First-principles data

Task: estimate the DFT (PBE) result for ScTiSn (space group P63/mmc, hexagonal).
Answer: formation energy per atom -0.4 eV/atom

Task: estimate the DFT (r2SCAN) result for LiBe2(BO3)F2 (space group P21, monoclinic).
Answer: magnetic moment per atom 0.0 μB per atom

Q: What does DFT (r2SCAN) give for LiGdCl4 (space group I41/a, tetragonal)?
A: The magnetic moment per atom is 1.2 μB per atom.

Task: estimate the hybrid DFT (HSE06) result for Cs2AlHF4 (space group P4/mmm, tetragonal).
Answer: computed energy gap 5.6 eV